RuO2 (P42/mnm), interstitial N, most stable site, N takes a site of O and pushes that atom out, N next to 1 O, host O displaced off the lattice sites, N taken from N2 gas by r2SCAN+rVV10 on rescaled r2SCAN geometries (remark: not checked against measurements; run without spin, though r2SCAN would give the crystal moments) → solution energy (without zero-point energy) 3.80 eV, solution energy (with zero-point energy from r2SCAN) 3.83 eV
HfC (Fm-3m, No. 225), Sn substituting for C by DFT-r2SCAN (remark: not checked against measurements) → solution energy (against bulk Sn and diamond) 6.97 eV
TiC (Fm-3m, No. 225), Rh interstitial by DFT-r2SCAN (remark: not checked against measurements; it pushes an atom of C off its site) → solution energy (against bulk Rh) 6.89 eV
WC (P-6m2, No. 187), Os interstitial by PBEsol on r2SCAN geometries (remark: not checked against measurements) → solution energy (against bulk Os) 11.84 eV
RhSi (Pnma, No. 62), Ru substituting for Si by optB86b-vdW on r2SCAN geometries (remark: not checked against measurements) → solution energy (against bulk Ru and bulk Si) 3.84 eV
IrSi (Pnma, No. 62), Nb interstitial by optB86b-vdW on r2SCAN geometries (remark: not checked against measurements; it pushes an atom of Ir off its site) → solution energy (against bulk Nb) 2.02 eV
V2AlC (P63/mmc), Na on V's site by RPBE on r2SCAN geometries (remark: not checked against measurements) → solution energy (against bulk Na and bulk V) 4.10 eV
an extra Ir atom in amorphous SiO2 of low density, charge +1, Fermi level at mid-gap, mean over cells' lowest sites by r2SCAN+rVV10 on r2SCAN geometries (remark: not checked against measurements; the glass is a bond-switching model) → solution energy (against bulk Ir) 5.85 eV, solution energy (against a free Ir atom) -1.73 eV
excess Co atom in non-crystalline HfAl2O5, charge q = +3, EF − E_VBM = Eg/2, mean of the per-cell minimum-energy sites by r2SCAN+rVV10 on r2SCAN geometries (remark: not checked against measurements; a learned potential made the glass) → solution energy (against bulk Co) 1.95 eV, solution energy (against a free Co atom) -2.94 eV
V2N (P-31m), interstitial In by PBEsol on r2SCAN geometries (remark: not checked against measurements) → solution energy (against bulk In) 7.63 eV
Nb4N3 (I4/mmm), La on Nb's site, the lowest of the inequivalent sites by optB86b-vdW on r2SCAN geometries (remark: not checked against measurements) → solution energy (against bulk La and bulk Nb) 1.69 eV
Mo3Al (Pm-3n), Ca on Mo's site, rich limits set by the pure elements or spontaneous vacancies, ignoring other compounds by optB86b-vdW on r2SCAN geometries (remark: not checked against measurements) → solution energy (Mo-rich, Ca from bulk Ca) 3.06 eV, solution energy (Al-rich, Ca from bulk Ca) 2.76 eV
RhAl (Pm-3m), Pd on Al's site by optB86b-vdW on r2SCAN geometries (remark: not checked against measurements; may not be converged with the cell's size) → solution energy (against bulk Pd and bulk Al) 1.78 eV
excess Ru atom in non-crystalline As2Se3, charge q = +1, EF − E_VBM = Eg/2, mean of the per-cell minimum-energy sites by DFT-r2SCAN (remark: not checked against measurements; a learned potential made the glass; the guest binds to a flaw of the glass in some cells) → solution energy (against bulk Ru) 0.08 eV, solution energy (against a free Ru atom) -6.20 eV
TiB2 (P6/mmm), Fe on Ti's site by PBEsol on r2SCAN geometries (remark: not checked against measurements; may not be converged with the cell's size) → solution energy (against bulk Fe and bulk Ti) 3.78 eV
IrAl (Pm-3m), interstitial I, most stable site, I next to 2 Al and 4 Ir, host Al displaced off the lattice sites, I taken from I2 gas by DFT-r2SCAN (remark: not checked against measurements; the real crystal is probably full of vacancies, unlike this ideal one; the small cell strains the interstitial, raising its energy) → solution energy (without zero-point energy) 14.37 eV, solution energy (with zero-point energy) 14.41 eV
HfN (Fm-3m, No. 225), In substituting for Hf by RPBE on r2SCAN geometries (remark: not checked against measurements) → solution energy (against bulk In and bulk Hf) 5.08 eV
Nb (Im-3m), interstitial Mn by RPBE on r2SCAN geometries (remark: not checked against measurements) → solution energy (against bulk Mn) 2.42 eV
a-SiOₓ (x = 1.5, Si44O66 model), one Ar atom, deepest energy well in a single cell, centered 3.08 Å from the closest atom of the undisturbed matrix, with a closest contact of 3.14 Å between Ar and O by r2SCAN on r2SCAN+rVV10 geometries (remark: not checked against measurements; the glass is a bond-switching model) → solution energy (from the free gas, negative if bound) -0.04 eV
glassy HfAl2O5, one N2 molecule, deepest energy well in a single cell, centered 2.13 Å from the closest atom of the undisturbed matrix, with a closest contact of 2.20 Å between N and Al by rev-vdW-DF2 on r2SCAN+rVV10 geometries (remark: not checked against measurements; a learned potential made the glass; bonds of the glass change; for the intact gas, which may also react with the glass) → solution energy (from the free gas, negative if bound) 1.95 eV
an extra Rh atom in amorphous Ta3N5, charge -1, Fermi level at mid-gap, mean over cells' lowest sites by DD-PBE0 on r2SCAN geometries (remark: not checked against measurements; a learned potential made the glass; charge or spin leaves the guest in some cells) → solution energy (against a free Rh atom) -4.40 eV
Al3Nb (I4/mmm, No. 139), K substituting for Al, lowest-energy inequivalent site, rich limits bounded by the elemental phases or spontaneous vacancy formation, competing compounds not considered by optB86b-vdW on r2SCAN geometries (remark: not checked against measurements) → solution energy (Nb-rich, K from bulk K) 4.46 eV, solution energy (Al-rich, K from bulk K) 5.02 eV
ZrC (Fm-3m, No. 225), Li interstitial by optB86b-vdW on r2SCAN geometries (remark: not checked against measurements) → solution energy (against bulk Li) 3.20 eV
TiSi2 (Fddd, No. 70), Cd interstitial by optB86b-vdW on r2SCAN geometries (remark: not checked against measurements; it pushes an atom of Si off its site) → solution energy (against bulk Cd) 4.27 eV